DFT results

Crystal & Case & Functional & Remark & Isotropic hyperfine coupling constant of ¹⁷⁷Hf [MHz] & Dipolar ¹⁷⁷Hf hyperfine coupling constant T (A∥ = a_iso + 2T) [MHz] \\
\hline
monoclinic HfO2 & pair made of a Nb-on-Hf substitution and an interstitial H atom, charge -1, spin 1/2, about C1 symmetry, nucleus: Hf with 7 O at 2.07 to 2.26 Å, 3.5 Å from the atom with the most spin & hybrid DFT (HSE06) & hardly checked against measurements for such a metal; the isotropic part lacks core polarization & 7.33 & -0.19 \\